When YPtTiTe5 in P2_1/m, #11 is calculated with r2SCAN+rVV10, the heat of formation is -0.9 eV atom⁻¹.

We ran r2SCAN on YInHfTe5 in P21/m and found that its heat of formation is -1.0 eV atom⁻¹.